Calculated properties

Na₃TaS₄ (sodium tetrathiotantalate) [P4̄3m] | PBEsol | mean high-frequency relative permittivity 2.320 | long-wavelength index of refraction (isotropic average) 1.523 | birefringence (n_e − n_o) 0.000
cubic rubidium cadmium fluoride | PBE | mean high-frequency relative permittivity 2.427 | long-wavelength index of refraction (isotropic average) 1.558 | birefringence (n_e − n_o) 0.000
layered hexagonal aluminum nitride, uniaxial strain ε = +2.4% along [0001] | PBEsol | mean high-frequency relative permittivity 4.711 | long-wavelength index of refraction (isotropic average) 2.170 | birefringence (n_e − n_o) 0.146 [lab value: unstrained AlN (P63mc): electronic permittivity 4.6; unstrained AlN (wurtzite, P63mc): refractive index 2.1 (at 555 nm, 300 K)]
KAlF4 [I-4m2], +1.5% shear strain between [100] and [001] | r2SCAN+D4 | mean high-frequency relative permittivity 1.770